formula	space group	system	method	remark	surface formation energy [J/m2]
Sr$_2$Mg$_7$(11$\bar{2}$0) surface	R$\bar{3}$m, No. 166	-	r2SCAN meta-GGA	-	0.70
Zr$_3$Ge(2 0 1) surface	P4$_2$/n, No. 86	-	r2SCAN+rVV10	-	2.12
ordered CaSn$_{0.0625}$Ge$_{0.9375}$N$_2$(1 0 0) surface	I$\bar{4}$, No. 82	-	r2SCAN meta-GGA	-	2.11
La2TlIn	P4/mmm	(001) surface	r2SCAN meta-GGA	-	1.01
Fe$_3$Ir$_8$(1 1 2) surface	C2/m, No. 12	-	r2SCAN meta-GGA	-	2.48
Al$_{32}$Sb$_{16}$AsP$_{15}$(1 0 2) surface	I$\bar{4}$, No. 82	-	r2SCAN meta-GGA	-	0.79
Ni$_{25}$Si$_9$(11$\bar{2}$0) surface	P$\bar{3}$, No. 147	spin-unpolarized	r2SCAN meta-GGA	-	2.31
ordered SrTa$_{1.875}$Nb$_{0.125}$O$_6$(1 2 0) surface	P1, No. 1	-	r2SCAN meta-GGA	-	1.24
LiIn(CO$_3$)$_2$(10$\bar{1}$7) surface	R$\bar{3}$, No. 148	-	r2SCAN meta-GGA	-	0.51
Bi4MgO9	P2/c	(111) surface	r2SCAN meta-GGA	-	0.56
ordered VW$_{0.5}$Mo$_{0.5}$(3 3 1) surface	Fm$\bar{3}$m, No. 225	-	r2SCAN meta-GGA	-	3.20
MnCo$_2$(10$\bar{1}$1) surface	P$\bar{3}$m1, No. 164	-	r2SCAN meta-GGA	-	2.16
OsGe$_{32}$Si$_{31}$(3 1 0) surface	P$\bar{4}$3m, No. 215	-	r2SCAN meta-GGA	may be polar	1.43
Ti2Si	I4/mcm	(111) surface	r2SCAN meta-GGA	-	2.45
Ca2PN3	Cmc21	(100) surface	r2SCAN meta-GGA	-	0.88
ZrSb$_2$(2 1 0) surface	Pnma, No. 62	-	r2SCAN meta-GGA	-	0.75
Sr2P2S6	P21/c	(10-2) surface	r2SCAN meta-GGA	-	0.30
TiAlGe(1 1 1) surface	Cmcm, No. 63	-	r2SCAN meta-GGA	-	1.42
Sc$_3$Ir$_4$Ga$_8$(3 3 1) surface	Fm$\bar{3}$m, No. 225	-	r2SCAN meta-GGA	-	1.44
Cu$_7$AuP$_8$N$_{16}$(1 0 0) surface	I$\bar{4}$, No. 82	-	r2SCAN meta-GGA	-	1.57
Zr$_4$PtGa(2 1 0) surface	P4/mcc, No. 124	-	r2SCAN meta-GGA	perhaps lowered by a distortion	1.92
TaAs(1 1 0) surface	I4$_1$md, No. 109	-	r2SCAN meta-GGA	-	2.05
Mo$_2$O$_3$(10$\bar{1}$7) surface	R$\bar{3}$c, No. 167	-	r2SCAN+U+rVV10	-	2.13
Sc$_4$AgZn$_3$(01$\bar{1}$2) surface	R$\bar{3}$m, No. 166	-	r2SCAN meta-GGA	-	1.52
Ag$_2$HgGeTe$_3$S(1 1 0) surface	Cm, No. 8	-	r2SCAN+rVV10	-	0.37
Zr$_2$GaC MAX phase(10$\bar{1}$1) surface	-	-	r2SCAN meta-GGA	-	1.94
Hf$_4$ON(1 0 $\bar{1}$) surface	P2$_1$/c, No. 14	-	r2SCAN meta-GGA	-	2.19
Ca3IrZn2	Pnma	(201) surface	GGA-PBEsol	-	0.67
BaAu$_2$Bi$_2$(1 0 0) surface	P2$_1$/m, No. 11	-	r2SCAN+rVV10	-	0.62
Tl2CrO4	Pnma	(101) surface, no spin	r2SCAN+rVV10	-	0.30
Pt$_2$In$_3$(01$\bar{1}$1) surface	P$\bar{3}$m1, No. 164	-	r2SCAN+rVV10	-	1.11
pyrochlore La$_2$Hf$_2$O$_7$(1 1 1) surface	Fd$\bar{3}$m, No. 227	-	r2SCAN+rVV10	may be polar	1.76